| compound | symmetry | case | functional | result |
|---|---|---|---|---|
| LuRh₃B₂ | P6/mmm | - | r²SCAN | c-axis resistivity–mean free path product 5.655 10⁻¹⁶ Ω m² |
| TiNH | F4̄3m | - | BLYP | calculated band-gap energy 0.51 eV |
| ordered Ge₀.₅Si₀.₅O₂ | I4₁md | -1% uniaxial strain along [110] | rev-vdW-DF2 | calculated band-gap energy 3.30 eV |
| In4AsP2Te | Cmmm | - | r²SCAN | volumetric mass density 6.404 g/cm^3; average distance from each atom to its closest neighbor 2.812 Å; lattice constant a 8.123 Å; cell length b 11.47 Å; unit cell dimension c 4.028 Å; In-site bond length averaged over the 6 nearest neighbours 2.865 Å |
| BiAlO₃ | P4mm | - | CAM-B3LYP | calculated band-gap energy 5.79 eV |
| CaAl₂S₄ | P4̄2m | - | HSE | CBM effective mass 0.32 m_0 |
| KNa₂BiBr₆ | R3 | +1.6% biaxial strain in the (0001) plane, other dimensions held | HSE | lowest optical-branch frequency at the BZ center (negative for an imaginary mode) 41.95 cm⁻¹ |
| TaHfWMo | P4mm | - | r²SCAN+SOC | near-Fermi-level density of states (DOS, window half-width ≈ 0.2 eV) 1.172 states/eV per atom; ⟨vF⟩ 4.628 10⁵ m/s |